[LAK on r2SCAN geometries] amorphous In-Ga oxide (In:Ga = 1:5), Ga atom (with a share of the trapped electrons; neighbours O at 1.86, 1.90 and 1.99 Å; nearest metal Ga at 2.41 Å; 3.02 Å from the defect) at interstitial H (charge -1; as a hydroxyl; nearest metals Ga at 2.6 Å, Ga at 2.7 Å, Ga at 2.8 Å, Ga at 2.9 Å and Ga at 3.0 Å) (remark: such values missed their lab check; a learned potential made the glass; metals trap two of the electrons, and in HSE06 such forms are almost never as stable as charge +1; includes a lasting rearrangement of the glass): C_Q (e²qQ/h) of ⁷¹Ga = -27.2 MHz, η (EFG) = 0.78